compound; case; theory; remark; d_N-C [Å]; d_N-Hf [Å]; height h above the top non-H atom of the adsorbate-free slab [Å]
hydroxylated monoclinic HfO2(001), with 7.6 bridging OH per nm²; "N atom (in C3H8HfN; bonded to 2 C and Hf) of the adsorbed product of the step O-H* + (O)2Hf(NEtMe)2* → (O)3Hf(NEtMe)* + HNEtMe (earlier: Hf(NEtMe)4 binds at O-H and loses NEtMe as HNEtMe, then the grafted group loses NEtMe as HNEtMe to another O-H), coverage 0.95 per nm²"; r2SCAN+rVV10; the product may have lower forms; 1.45; 2.03; 2.8